Calculated properties

Task: estimate the r2SCAN+rVV10 result for a (101)-oriented surface of Sn3Te2S in #71 (Te termination above Sn and, on the other side, SnS termination above Te).
Answer: mean specific surface energy 0.34 J/m^2 and average tensile surface stress (τ_11 + τ_22)/2 0.0 N/m